| formula | method | barrier height from the adsorbed reactant to the transition state [eV] |
|---|---|---|
| reaction MoO(EtCp)* → Mo(EtCp)* + O* on Mo(110) | RPBE//rev-vdW-DF2 | 0.37 |